crystal, space group, theory, remark, E_f [eV per atom]
Li2GeSe3, Imm2, LAK, -, -0.88
Hf2NSe, R3m, AM05, doubtful: it includes the strain energy of another functional's geometry, -1.49
Ti4InC2S, P-6m2, DFT (PBEsol), -, -1.09
In2Al5P3As4, R3m, PET-OMAD-S (machine-learned potential), -, -0.38
Sr2CaMgZn2N4, Amm2, DFT (r2SCAN), -, -0.60
Mn7Ir, I4/mmm, AM05, doubtful: it includes the strain energy of another functional's geometry, 0.54
NaLiClI, Cc, DFT (PBEsol), -, -1.58
Nb2Mn3Sn, R-3m, mBEEF, doubtful: it includes the strain energy of another functional's geometry, 0.09
Cd2AlBiO6, R3, r²SCAN+D4, doubtful: it includes the strain energy of another functional's geometry, -1.68
Hf3TiSn2, Fmm2, DFT (r2SCAN), -, -0.28
PbZn3Se2Te2, Cm, hybrid DFT (HSE06), -, -0.58
PdGa2, Fm-3m, DFT (LDA), -, -0.49
LaScV2O8, I-4m2, DFT (r2SCAN), -, -3.19
Al4TeS3, Cm, r²SCAN+D3(BJ), -, -0.85
KSiO2H, Cmcm, DFT (PBEsol), -, -1.46
Fe3Pt6MnNi2, C2/m, hybrid DFT (HSE06), not the ground state, -0.53
HfTiWSi6, P2, DFT (PBEsol), -, -0.57
KSi, P3m1, HSE06+D3(BJ), doubtful: it includes the strain energy of another functional's geometry, 0.07
Cu2B2SSe3, C2, DFT (r2SCAN), -, -0.25
AlZrZn2, Amm2, PET-OMAD-S (machine-learned potential), -, -0.20
Mg2Zn4S3Te3, P3m1, PET-OMAD-S (machine-learned potential), -, -0.71
Hf2TiO6, P-3m1, rVV10, -, -3.22
NbIr2Cu, I4/mmm, TM, doubtful: it includes the strain energy of another functional's geometry, -0.36
NaMgHgSb, F-43m, PBEsol+D3, -, -0.38